Calculated properties

| compound | symmetry | case | theory | remark | result |
|---|---|---|---|---|---|
| hexagonal close-packed Pd | - | - | DFT-PBEsol | doubtful | average Fermi velocity 2.486 10⁵ m/s |
| MgMnSe2 | Cm | on the lattice of MgMnS2 | DFT-PBE | - | average Fermi velocity 2.710 10⁵ m/s; spin polarisation in the vicinity of the Fermi level -0.07 %; max. atomic spin moment ms 4.129 Bohr magnetons |